Calculated properties

crystal & space group & case & functional & surface energy per unit area [J m⁻²] \\
\hline
MnVF5 & C2/c & (11-2) surface, ending in 2 F over F & r²SCAN+U & 0.50 \\
AlB2-type YbB$_{2}$(10$\bar{1}$1) surface & - & B-terminated, with Yb beneath & r²SCAN & 1.66 \\
L21 Ni$_{2}$MnGe(110) surface & - & Ni$_{2}$MnGe-terminated, with Ni$_{2}$MnGe beneath & r²SCAN & 1.38 \\
CaLa$_{5}$Te$_{6}$(10$\bar{1}$) surface & C2/m & CaLa$_{5}$Te$_{6}$-terminated, with CaLa$_{5}$Te$_{6}$ beneath & r²SCAN+rVV10 & 0.56 \\
NdN(210) surface & Fm$\bar{3}$m & NdN-terminated, with NdN beneath & r²SCAN & 1.27 \\
LaYMn4Ge4 & P4/mmm & (001) surface, ending in half a plane of La over Ge & r²SCAN & 1.22 \\
LaAgAs$_{2}$(100) surface & Pbcm & LaAs-terminated, with Ag beneath & r²SCAN & 0.88 \\
UNa$_2$F$_6$ (11$\bar{2}$0) surface & P$\bar{3}$, #147 & top layer half a plane of F, then half a plane of F and F & r²SCAN+U & 0.48 \\
rhombohedral BaBiO$_{3}$(0001) surface & R$\bar{3}$ & terminated by half a layer of Bi, with BaO$_{3}$ beneath & r²SCAN & 0.67 \\
Sr2Bi3 & Pnna & (010) surface, ending in half a plane of SrBi over Bi & r²SCAN+rVV10 & 0.60 \\
Ag$_{3}$BiSe$_{4}$(110) surface & C2/m & terminated by half a layer of Ag, with 2 Se beneath & r²SCAN & 0.38 \\
Gd$_{2}$Zn(SO$_{4}$)$_{2}$(TeO$_{3}$)$_{2}$(001) surface & P$\bar{1}$ & Gd-terminated, with O beneath & r²SCAN & 0.76 \\
Hf$_{3}$C$_{2}$N(001) surface & Immm & terminated by half a layer of HfN, with HfC beneath & r²SCAN & 2.55 \\
Y3As2P & P-3m1 & (10-10) surface, ending in Y (out of YAs) over As (out of YAs) and YP & r²SCAN & 1.63 \\
Y$_{2}$Ni$_{2}$Sn(011) surface & Immm & YNi-terminated, with Sn beneath & r²SCAN & 1.35 \\
Sc$_{5}$Bi$_{4}$Te(100) surface & I4/m & terminated by half a layer of ScTe, with ScBi beneath & r²SCAN+rVV10 & 0.83 \\
Li$_{2}$Sr$_{3}$(001) surface & P4$_{2}$/mnm & terminated by half a layer of Sr, with Li beneath & r²SCAN & 0.48 \\
Ca$_{3}$In$_{2}$As$_{4}$(100) surface & Pnnm & terminated by half a layer of Ca, with In beneath & r²SCAN+rVV10 & 0.71 \\
TiFeRhAl & F-43m & (100) surface, ending in half a plane of FeRh over TiAl & r²SCAN & 3.07 \\
SrCu2Sb2 & P4/nmm & (100) surface, ending in SrCu2Sb2 over SrCu2Sb2 & r²SCAN & 0.65 \\
CaMg$_{2}$Rh(011) surface & Pnma & CaMg-terminated, with Rh beneath & r²SCAN & 0.81 \\
WN$_{2}$(311) surface & Fd$\bar{3}$m & terminated by half a layer of N, with W beneath & r²SCAN & 1.53 \\
MnFeGe(10$\bar{1}$0) surface & P$\bar{3}$m1 & terminated by half a layer of Mn, with FeGe beneath & r²SCAN & 1.58 \\
Sr$_{2}$CaPd$_{4}$Sb$_{3}$(112) surface & P$\bar{4}$m2 & Sb-terminated, with Pd beneath & r²SCAN & 0.69 \\